Calculated properties

PBEsol predicts that BaCaTi2O6 [P4/mmm, no. 123] (+1% uniaxial strain along [001]) has an electron effective mass of 0.55 m_e.

LDA gives ScGe2SbSe5 [P3m1, no. 156] (-1.5% biaxial strain in the (0001) plane) an electron effective mass of 0.58 m_e.

PW91 gives Al4AsPSb2 [P1, no. 1] an electron effective mass of 0.18 m_e.

LDA gives GeZrO4 [P-4m2, no. 115] an electron effective mass of 0.24 m_e.

vdW-DF-cx gives an atomically thin sheet of MoSSe (+1% biaxial strain in its plane) an electron effective mass of 0.52 m_e.

PBE gives LaLuAl2O6 [Fm-3m, no. 225] an electron effective mass of 0.49 m_e.

PBEsol predicts that lithium indium oxide [P63/mmc, no. 194] has an electron effective mass of 0.32 m_e.

PBE predicts that LuAlP2 [P3m1, no. 156] has an electron effective mass of 0.50 m_e.

GLLB-SC gives ordered Ge0.2Si0.8C [I-4, no. 82] (on the lattice of SnSi4C5) (remark: doubtful) an electron effective mass of 0.31 m_e.

WC predicts that NaLiTaNbO6 [C2, no. 5] (remark: doubtful) has an electron effective mass of 3.13 m_e.

PBE predicts that ZrTiN2O [Cc, no. 9] (-3% biaxial strain in the (001) plane) has an electron effective mass of 1.11 m_e.

PBE predicts that ordered Ga0.2Al0.8P [Imm2, no. 44] (remark: doubtful) has an electron effective mass of 0.34 m_e.